Calculated properties

With r2SCAN+rVV10, we obtain for palmierite-type Sr3(PO4)2 a formation energy of -3.2 eV per atom. In the lab, Sr3(PO4)2 (R-3m) shows a formation enthalpy of -4129 kJ/mol (298 K).
Calculations on the Rh-Ir-Al compound Rh3IrAl4 (Im-3m) with r2SCAN yield a theoretical band gap of 0.0 eV.
With r2SCAN, we obtain for the Gd-Cu-Cd compound Gd2Cu2Cd (P4/mbm) a largest atomic moment of 7.18 μB, a magnetisation of 1.68 T, a size of the spin polarisation at Fermi level of 16 % and a lead of parallel spins over the best other order of 14 meV per magnetic atom.
With HSE06, we obtain for NaLiSiO3 (Cc) a magnetic moment of 0.0 μB per atom.
Calculations on LaHfSbO6 (P312) with PBE yield a density of 6.68 g/cm³, an energy above competing phases of 28 meV/atom and a cohesive energy of 6.25 eV/atom.
Calculations on Ba2P7I (P21/m) with r2SCAN yield a formation energy of -0.9 eV per atom.
With PBE, we obtain for the yttrium palladium oxide YPd2O4 (I41/a) a magnetic moment of 0.0 μB per atom.
With HSE06, we obtain for K2(OH)Br (P21/m) a theoretical band gap of 5.2 eV.
Calculations on the niobium lead carbide Nb2PbC (P-3m1) with r2SCAN yield a magnetic moment of 0.0 μB per atom.
With HSEsol, we obtain for Ba2Cd2As3 (C2/m) a magnetic moment of 0.0 μB per atom.
Calculations on cubic double perovskite Sr2CrSbO6 with r2SCAN+rVV10 yield a theoretical band gap of 1.4 eV.
With PBE, we obtain for the calcium cobalt iron oxide Ca2CoFeO6 (P21/c) a density of 4.63 g/cm³, a cohesive energy of 5.11 eV/atom and a states at Fermi level of 0.70 per eV per atom.